{"formula": "(11-20) KLiRhF6 surface", "sg": "P312", "case": "7.8 Å thick film", "xc": "r2SCAN+D3(BJ)", "magnetization M [μ_B/atom]": 0.1}
{"formula": "La2Rh2Au", "sg": "P4/mbm", "xc": "r2SCAN+D3(BJ)", "average volume per atom [Å3/atom]": 22}
{"formula": "InGaSe2", "sg": "P3m1", "case": "sheet, 3 layers", "xc": "r2SCAN+D3(BJ)", "remark": "doubtful", "ionization potential (IP) [eV]": 5.5}
{"formula": "Nb8CN4", "sg": "P4/mmm", "case": "Cl replacing C (Cl_C), 1 out of 4", "xc": "DFT (PBEsol)", "density of electronic states g(E) within roughly 0.4 eV on either side of the Fermi level [states/eV per atom]": 0.602}
{"formula": "ordered Cd0.5Hg0.5Se0.5Te0.5", "sg": "P3m1", "case": "Cl replacing Se (Cl_Se) (site 1 of 3), 1 out of 9", "xc": "r2SCAN+rVV10", "energy of substitution [eV]": -0.2}
{"formula": "Cr3Pd2", "sg": "I4/mmm", "xc": "MACE-MPA-0 (machine-learned potential)", "remark": "doubtful: it relaxed to a cell whose proportions differ from the given one's by over 8%", "bulk modulus B [GPa]": 138}
{"formula": "ordered Y2AgIn0.5Ga0.5", "sg": "R-3m", "case": "neutral Ga on the Y site (Ga_Y) (14-fold site), relative to the pure elements, supercell of 32 atoms", "xc": "optPBE-vdW", "remark": "doubtful: it includes the strain energy of another functional's geometry", "formation energy [eV]": 0.8}
{"formula": "Cu2HgGeTe4", "sg": "Pmn21", "xc": "r2SCAN0", "calculated electronic band gap [eV]": 1.2}